Computed values

Task: estimate the r2SCAN-D4//ωB97X-D3(BJ) result for the protolytic ligand exchange Al(CH$_{3}$CH(CH$_{3}$)O)(CH$_{3}$)$_{2}$ + CH$_{3}$CH$_{2}$OH → Al(CH$_{3}$CH$_{2}$O)(CH$_{3}$)$_{2}$ + CH$_{3}$CH(CH$_{3}$)OH in the gas phase.
Answer: reaction enthalpy at 298 K 0.2 kJ/mol

Q: What does r2SCAN with a full core hole give for an O atom (of a hydroxyl; neighbours Ga at 1.91 Å (which has 4 O), In at 2.25 Å (5 O), Zn at 2.45 Å (5 O); H at 0.982 Å; 0.98 Å from the defect) at interstitial H (charge +1; as a hydroxyl; nearest metals Ga at 2.5 Å, In at 2.7 Å, In at 2.9 Å, Zn at 3.1 Å and Ga at 3.1 Å) in amorphous mixed oxide of indium, gallium and zinc in the atomic proportions 2:3:1 (1 eV line broadening, absolute energy scale set by the measured peak of ZnO) (remark: such values missed their lab check; a learned potential made the glass)?
A: The onset of the O K-edge absorption (where the cross-section reaches 0.25 Mb) is 533.58 eV, the centroid of the O K-edge absorption (over 528 to 548 eV) is 539.34 eV and the peak energy of the O K-edge absorption (the only peak) is 538.2 eV.

Q: What does r2SCAN+rVV10 give for the clean Ir(100) surface after uptake of 0.9 N atoms/nm² (1.18 nm² supercell)?
A: The number of broken back bonds in the cell is 0.

Task: estimate the result of a mean-field microkinetic model on RPBE//rev-vdW-DF2 (worse than guessing on published processes) for thermal ALD of W on W(110) from WBr5, then NH3, then H2 (doses: 10 Pa for 2 s then 100 Pa for 10 s then 100 Pa for 10 s, with 5 s purges) (remark: this model missed its lab check; depends on steps whose barriers are unknown; saturation is unsure, as dense layers rebuild the surface; etching; that may be false, as this functional puts deposition too far uphill; etching may be this functional's error).
Answer: net W growth per cycle (400 °C) -1.4 atoms/nm²

Task: estimate the r2SCAN on HSE06 geometries result for a defect pair of an Al-for-Ge substitution and a vacant O site in rutile germanium(IV) oxide in P4$_{2}$/mnm (charge 0, spin 1/2, about C2v symmetry, nucleus: O with 3 Ge at 1.88 to 1.90 Å, 1.9 Å from the atom with the most spin, mean of 4 alike) (remark: this charge is never the stable one; in a test radical the isotropic part was over 25% off the all-electron value).
Answer: isotropic ¹⁷O hyperfine coupling a -49.0 MHz and axial ¹⁷O hyperfine coupling b (A∥ = a + 2b) -5.07 MHz

Task: estimate the HSE06 (partly with r2SCAN force constants) + T-matrix and Boltzmann transport result for a Pb-for-In substitution in rhombohedral IGZO in R3m (ordered model, q = +1, n$_{def}$ = 1×10²⁰ cm⁻³, without phonon-carrier scattering) (remark: the same calculation in r2SCAN missed its lab check on dopants that give free carriers; the defect's scattering is probably a little low; the real, disordered material conducts heat much less well).
Answer: mean phonon-defect scattering rate (0.5 THz) 0.014 ns⁻¹, mean phonon-defect scattering rate (1 THz) 0.24 ns⁻¹, mean phonon-defect scattering rate (1.5 THz) 1.7 ns⁻¹, mean phonon-defect scattering rate (2 THz) 13 ns⁻¹, mean phonon-defect scattering rate (3 THz) 38 ns⁻¹ and mean phonon-defect scattering rate (4 THz) 47 ns⁻¹

Task: estimate the HSE result for an O-for-P substitution in cubic GaAl$_{3}$P$_{4}$ in P-43m (ordered alloy) (remark: a charge may not be stable; this method missed its lab check).
Answer: transition level above valence band (+1/0) 1.65 eV, transition level below conduction band (+1/0) 0.66 eV, transition level above valence band (0/-1) 1.79 eV and transition level below conduction band (0/-1) 0.52 eV

Task: estimate the LAK on r2SCAN geometries result for AlN (space group P63mc) doped with 1.3×10²¹ cm⁻³ C (2.78% of the Al sublattice) (neutral dopants repeated periodically, r2SCAN lattice constants of the undoped host, site symmetry m (C$_{s}$), SOC neglected) (remark: not checked against measurements).
Answer: theoretical mean energy of the lowest minority-spin impurity band in the gap (above the valence band edge) 1.00 eV, theoretical bottom of the lowest minority-spin impurity band in the gap (above the valence band edge) 0.92 eV, theoretical top of the lowest minority-spin impurity band in the gap (above the valence band edge) 1.06 eV, filling of the lowest minority-spin impurity band in the gap 100 %, share on C of the lowest minority-spin impurity band in the gap 0.0 % and share on C's neighbors of the lowest minority-spin impurity band in the gap 71 %

Q: What does HSE give for Ru on In's site in bixbyite In2O3 in Ia-3 (charge +1, spin 1, on the In site with 6 O at a mean 2.18 Å, about Ci symmetry, nucleus: O with 1 Ru at 1.97 Å and 3 In at 2.22 to 2.30 Å, 1.97 Å from the atom with the most spin, mean of 2 alike)?
A: The net p spin on the atom (in its PAW sphere) is 0.064 electrons.

Task: estimate the HSE result for interstitial H near the interface of Al2O3 on In-terminated InP(001) (0.7 Å into the amorphous Al2O3 from interface 2, the lower cation-terminated (001) face of InP against Al2O3, bonded to 1 O at charge +1, bonded to 1 In at charge -1, Fermi level at the VBM of InP, against H2 molecules) (remark: one site in one model; not checked against measurements).
Answer: formation energy (charge -1) 1.97 eV

Q: What does DD-RSH-CAM give for a Pd-for-Si substitution in low quartz (silicon(IV) oxide)?
A: The displacement of the Pd atom from the lattice site (charge -4) is 1.31 Å.

Task: estimate the RPBE//r2SCAN+rVV10 result for the etch step (*NH)(*O)Si(OH)2 + H2O(g) → (*NH)Si(OH)3 + *OH (H2O breaking the Si-O back bond; once the site has reacted with 1 H2O) on amorphous Si2N2O with 1.7 NH2, 3.4 OH and 3.4 NH per nm² (at the Si that starts bonded to O at 1.62, O at 1.63, O at 1.66 and N at 1.71 Å, whose 1.66 Å bond breaks, 1.18 nm² cell) (remark: r2SCAN+rVV10 missed its lab check on barriers; its edge-sharing tetrahedra may be unusually reactive; one patch of a glass that a learned potential made; one site of one small amorphous model; the surface is metastable, as it has a lower form).
Answer: activation barrier (from the adsorbed state) 2.28 eV, transition-state energy (relative to the separated reactants) 1.85 eV, reverse barrier 1.37 eV and overall barrier (largest rise from any state to a later one) 2.28 eV

Task: estimate the r²SCAN result for an O atom (bonded to 4 In; 2.97 Å from the defect) at an O vacancy holding one H (charge -1; as H on metal; the missing O was bonded to 2 In and 1 Ga; nearest metals Ga at 1.6 Å, In at 1.9 Å, In at 2.4 Å, In at 3.1 Å and Ga at 3.1 Å) in a-InGaO (In:Ga = 2:1) (remark: such values missed their lab check; a learned potential made the glass; metals trap two of the electrons, and in HSE06 such forms are almost never as stable as charge +1).
Answer: quadrupole coupling C_Q of ¹⁷O 2.46 MHz and field-gradient asymmetry η 0.31

Q: What does harmonic transition-state theory on r2SCAN+rVV10//rev-vdW-DF2 give for O transfer from adsorbed O$_{3}$ to the surface, leaving adsorbed O$_{2}$, on Rh(211) already bearing 1.7 MeCp ligands per square nanometer (supercell area of 1.78 nm²) (remark: the same calculation in rev-vdW-DF2 missed its lab check on clean surfaces' barriers; the layer has a lower arrangement that the search missed; no saddle was found on the path; the slab's lower magnetic state isn't used)?
A: The log10 of the reaction probability per collision from the gas (300 °C, if the layer doesn't block it) is 0.0.

Q: What does r²SCAN give for He at an interstitial site in tetragonal TiAlN$_{2}$ in I4$_{1}$/amd (in a 1 bar helium atmosphere, barring compound formation) (remark: not checked against measurements)?
A: The log10 of the solubility in He atoms per host atom (100 °C) is -77.8, the log10 of the solubility in He atoms per host atom (400 °C) is -46.0 and the log10 of the solubility in He atoms per host atom (800 °C) is -31.3.

Task: estimate the r²SCAN result for an In atom (bonded to 5 O; 2.96 Å from the defect) at an O vacancy (charge 0; the missing O was bonded to 3 In and 1 Zn; nearest metals In at 2.0 Å, In at 2.1 Å, In at 2.5 Å, Zn at 2.8 Å and In at 3.0 Å) in amorphous In-Zn oxide (In:Zn = 2:1) (remark: such values missed their lab check, which had only other elements; a learned potential made the glass; it may ionize in a larger cell).
Answer: quadrupole coupling C_Q of ¹¹⁵In -212 MHz and field-gradient asymmetry η 0.34

Task: estimate the r²SCAN result for H_i defect in amorphous In-W oxide, cation ratio In:W = 5:1 (remark: a learned potential made the glass; not checked against measurements; leaves out levels buried in the valence band).
Answer: standard deviation over sites of the filled Kohn-Sham defect level (charge -1, as a hydroxyl beside two trapped electrons) 0.21 eV

Task: estimate the ωB97M-V/C-PCM//B3LYP-D4 result for Si–Cl bond scission by OH⁻(aq) in the Si(SiH$_{3}$)$_{3}$–Cl cluster representing a halogen-etched Si surface (etchant 1 mol dm⁻³, 1 additional explicit solvent water, direct route with no adduct) (remark: this method missed its lab check; with so few waters the separated reactants lie too high, so the etchant seems too reactive).
Answer: Gibbs energy of the reactant complex relative to the separated reactants (25 °C) 30.1 kJ/mol and Gibbs energy of the product complex relative to the separated reactants (25 °C) -129.2 kJ/mol

Q: What does r2SCAN+rVV10 on r2SCAN geometries give for an extra Mo atom in amorphous Al2O3 (mean over cells' lowest sites) (remark: not checked against measurements; a learned potential made the glass)?
A: The transition level above valence band (+2/0) is 3.22 eV.

Q: What does HSE give for Te on P's site next to a vacancy of Ga in zinc-blende GaP in F-43m (charge +1, spin 3/2, about C3v symmetry, nucleus: P with 3 Ga at 2.35 to 2.37 Å, with the most spin, mean of 3 alike) (remark: the ground state is unsure; the isotropic part lacks core polarization)?
A: The isotropic ³¹P hyperfine coupling a is 108 MHz and the axial ³¹P hyperfine coupling b (A∥ = a + 2b) is 72.1 MHz.

Task: estimate the HSE result for a defect pair of a Cl-for-C substitution and a Ti-for-Si substitution in 4H-carborundum in P6$_{3}$mc (most stable geometry for each charge state) (remark: the spin is unsure; not checked against measurements).
Answer: transition level above the valence band top at a hydrostatic volume change of -1.5% (+2/+1) 2.203 eV, transition level above the valence band top at a hydrostatic volume change of +1.5% (+2/+1) 2.143 eV, transition level above the valence band top at -2% biaxial strain in the (001) plane (+2/+1) 2.143 eV, transition level above the valence band top at +2% biaxial strain in the (001) plane (+2/+1) 1.998 eV, transition level above the valence band top at -1% strain under uniaxial stress along [100] in the most favourable orientation (+2/+1) 2.107 eV and transition level above the valence band top at +1% strain under uniaxial stress along [100] in the most favourable orientation (+2/+1) 2.118 eV

Task: estimate the r2SCAN on r2SCAN+rVV10 geometries result for a C atom (bonded to 2 H and 2 C; one of 2 alike) of intact adsorbed BuSH on bare NiSi(010), in the setting Pnma, whose b is the shortest axis (coverage 0.89 per nm²) (remark: the thin slab distorts; the surface is metastable, as it has a lower form; at best metastable, as a reacted form is lower; the hole is probably overscreened in this small cell).
Answer: Bader charge of C (with the core hole, counting its charge) -1.06 e and adsorbate's gain of Bader electrons with the core hole (which overstates the charge transfer) 0.32

Q: What does r2SCAN+rVV10 give for antipolar orthorhombic (Pbca) ZrO2 with Mg on 6.25% of the cation sites and compensating vacancies on 3.12% of the O sites (clamped to the polar phase's (001) plane at 0% biaxial strain, in its own lowest orientation, one quasi-random Zr30Mg2O62 cell) (remark: not checked against measurements)?
A: The shortest edge of the pseudocubic cell is 5.067 Å, the middle edge of the pseudocubic cell is 5.091 Å and the longest edge of the pseudocubic cell is 5.239 Å.

Q: What does r²SCAN give for a defect pair of a N-for-O substitution and Li at an interstitial site in beta-gallium sesquioxide in C2/m (charge 0, on the O site with 4 Ga at 1.87 to 2.07 Å, atom: N with 4 Ga at 1.86 to 1.98 Å, part of the defect)?
A: The Bader charge of N (ground state) is -1.58 e.

Task: estimate the r2SCAN ΔSCF result for an In atom (with a share of the trapped electrons; neighbours O at 2.27, 2.29, 2.31 and 2.42 Å; nearest metal Ga at 2.85 Å; 1.67 Å from the defect) at an O vacancy holding one H (charge -1; as H on metal; the missing O was bonded to 1 In, 1 Ga and 1 Zn; nearest metals In at 1.7 Å, Ga at 1.8 Å, Ga at 2.7 Å, Ga at 3.1 Å and In at 3.7 Å) in amorphous mixed oxide of indium, gallium and zinc in the atomic proportions 3:2:1 (remark: not checked against measurements; a learned potential made the glass; metals trap two of the electrons, and in HSE06 such forms are almost never as stable as charge +1; includes a lasting rearrangement of the glass; without the cell's charged background, about 0.2 eV higher per unit of positive charge).
Answer: core-level In 3d binding-energy shift (relative to its element's mean in the defect-free film) -0.14 eV

Task: estimate the one-shot HSE06 on r2SCAN+rVV10 orbitals and geometries result for a freestanding (-111)-oriented monoclinic Hf$_{0.5}$Zr$_{0.5}$O$_{2}$ (P21/c) thin film with a thickness of 6 cation layers (Hf and Zr in alternate planes, bare, doped with 2 Sc for Hf and 1 O vacancy per 44 Å² cell, dopants in the middle layers) (remark: not checked against measurements; the k-mesh can miss a band edge).
Answer: ionisation energy (face with the higher vacuum level) 7.64 eV, ionisation energy (face with the lower vacuum level) 7.49 eV, electron affinity (face with the higher vacuum level) 2.73 eV, electron affinity (face with the lower vacuum level) 2.57 eV and theoretical band gap (counting any surface states) 4.9 eV

Q: What does CCSD(T)//ωB97X-D3(BJ) give for the abstraction reaction AlH(CH$_{3}$)$_{2}$ + CF$_{3}$ → AlH(CH$_{2}$)(CH$_{3}$) + CHF$_{3}$ in the gas phase?
A: The reaction enthalpy at 298 K is -39.1 kJ/mol.

Task: estimate the r2SCAN on HSE06 geometries result for a defect pair of a Ti-for-Hf substitution and a Zr-for-Hf substitution in monoclinic hafnium(IV) oxide (charge +1, spin 1/2, about C1 symmetry, nucleus: O with 3 Hf at 2.03 to 2.19 Å, 2.76 Å from the atom with the most spin) (remark: in a test radical the isotropic part was over 25% off the all-electron value).
Answer: isotropic ¹⁷O hyperfine coupling a -9.86 MHz and axial ¹⁷O hyperfine coupling b (A∥ = a + 2b) -9.27 MHz

Task: estimate the transition-state theory on r2SCAN+rVV10 with PBEsol's prefactor result for an adsorbed Co monomer at a type-B step (triangular microfacet) on Zr(0001) (remark: this method missed its lab check on barriers; functionals disagree on its spin; the slab's magnetism may be an artefact).
Answer: rate per path of hopping on the terrace (25 °C) 2.6e+10 s⁻¹ and rate per path of hopping on the terrace (100 °C) 7.4e+10 s⁻¹

Task: estimate the ωB97M-V//PBE0-D3(BJ) result for the gas-phase reaction IrCp(CO)(NCMe) → IrCp(CO) + MeCN (NCMe: acetonitrile) (remark: not checked against measurements; a ground state's spin is unsure).
Answer: Gibbs energy of reaction at 700 K and 1 bar 31 kJ/mol

Q: What does r²SCAN give for Be migration by the interstitial mechanism in TiSi2 in Fddd (axes a < b < c)?
A: The Bader charge of Be (in the lowest state) is 1.32 e, the magnetic moment of Be (in the lowest state) is 0 μB, the relaxation volume (in the lowest state) is 9.2 Å³, the shortest Be-Si distance (in the lowest state) is 2.03 Å and the shortest Be-Ti distance (in the lowest state) is 2.50 Å.

Q: What does ωB97X-D3(BJ) give for the product complex of the gas-phase protolysis Rh(EtCp)(CO)2 + CH3SH → Rh(CH3S)(CO)2 + EtCpH (singlet; EtCpH: 1-ethylcyclopentadiene)?
A: The Rh-C distance (bond that the reaction breaks) is 2.33 Å, the Rh-C Mayer bond order (bond that the reaction breaks) is 0.72, the H-S distance (bond that the reaction breaks) is 4.93 Å, the H-S Mayer bond order (bond that the reaction breaks) is 0.00, the Rh-S distance (bond that the reaction forms) is 2.31 Å and the Rh-S Mayer bond order (bond that the reaction forms) is 0.82.